Simulation summary

Boltzmann equation in PET-OMat, on a structure that the potential relaxed and DFT didn't gives Cs2UO4 (space group I4/mmm) (temperature: 300) a ratio of coherences' conductivity κ$_C$ to total lattice thermal conductivity at room temperature (Boltzmann equation, machine-learned force field) of 5 %, a fractional four-phonon scattering rate Γ$_4$/Γ$_{tot}$ of heat-carrying phonons at room temperature from the Boltzmann transport equation (BTE) using an ML interatomic potential of 11 % and a phonon mean free path at which the normalized cumulative κ$_L$ reaches 0.5 (BTE with an MLFF, T = 300 K) of 12.8 nm.
Boltzmann equation in PET-MAD, on a structure that the potential relaxed and DFT didn't predicts that lutetium oxysulfide (Lu$_2$O$_2$S) (space group P$\bar{3}$m1) (temperature: 300) has a ratio of coherences' conductivity κ$_C$ to total lattice thermal conductivity at room temperature (Boltzmann equation, machine-learned force field) of 1 %, a fractional four-phonon scattering rate Γ$_4$/Γ$_{tot}$ of heat-carrying phonons at room temperature from the Boltzmann transport equation (BTE) using an ML interatomic potential of 5 % and a phonon mean free path at which the normalized cumulative κ$_L$ reaches 0.5 (BTE with an MLFF, T = 300 K) of 56.0 nm.